Simulation summary

- Zr4RuSi4 (C2/m), (112) surface: DFT-r2SCAN work function Φ 4.25 eV
- Ni4W (I4/m), (1 2 1) facet, spin polarisation off: DFT-r2SCAN work function Φ 5.12 eV